When the δ-titanium(III) nitride (100) surface is calculated with DFT-r2SCAN, the r2SCAN E$_{ads}$(NH$_{3}$, molecular) is -0.68 eV. When the (10$\bar{1}$4) surface plane of zirconium tantalum carbide (ZrTaC$_{2}$) (#166) is calculated with DFT-r2SCAN, the r2SCAN E$_{ads}$(NH$_{3}$, molecular) is -0.85 eV. When the (30$\bar{3}$1) surface plane of La-Ga-Bi compound LaGaBi$_{2}$ (#191) is calculated with DFT-r2SCAN, the r2SCAN E$_{ads}$(NH$_{3}$, molecular) is -1.00 eV. When the (111) surface plane of Zr-Zn-Al compound Zr$_{2}$Zn$_{3}$Al (#25) is calculated with DFT-r2SCAN, the r2SCAN E$_{ads}$(NH$_{3}$, molecular) is -1.27 eV. We ran DFT-r2SCAN on the (20-1) surface of Sc3FeGe3 (C2/m) and found that its r2SCAN E$_{ads}$(NH$_{3}$, molecular) is -1.08 eV. When the ordered In$_{0.5}$Al$_{0.5}$Bi (102) surface (#122) is calculated with DFT-r2SCAN, the r2SCAN E$_{ads}$(NH$_{3}$, molecular) is -1.28 eV. We ran DFT-r2SCAN on the Ce$_{3}$GeTe$_{2}$ (10$\bar{1}$) surface (#12) and found that its r2SCAN E$_{ads}$(NH$_{3}$, molecular) is -0.98 eV. When the (130) surface of Nb3SiC (Cmcm) is calculated with DFT-r2SCAN, the r2SCAN E$_{ads}$(NH$_{3}$, molecular) is -1.07 eV. We ran DFT-r2SCAN on the (110) surface plane of iron aluminum silicide (FeAlSi) (#107) and found that its r2SCAN E$_{ads}$(NH$_{3}$, molecular) is -0.71 eV. When the Hf$_{3}$CN$_{2}$ (010) surface (#71) is calculated with DFT-r2SCAN, the r2SCAN E$_{ads}$(NH$_{3}$, molecular) is -0.85 eV. We ran DFT-r2SCAN on the Sc$_{4}$SeS$_{2}$ (0001) surface (#166) and found that its r2SCAN E$_{ads}$(NH$_{3}$, molecular) is -1.06 eV. When the (110) surface of Au2AsP2 (C2/m) is calculated with DFT-r2SCAN, the r2SCAN E$_{ads}$(NH$_{3}$, molecular) is -1.31 eV.